## TaF adsorbed on Si-terminated TaSi2(10-12) precovered with 15.7 Si per nm², 1.53 nm² cell
rev-vdW-DF2 results
remark: the layer has a lower arrangement that the search missed; the layer is metastable
d_min(Ta–Si), adsorbate Ta to surface Si: 2.52 Å
shortest Ta(adsorbate)–Ta(surface) bond length: 3.33 Å
Ta–F bond length in the adsorbate: 1.91 Å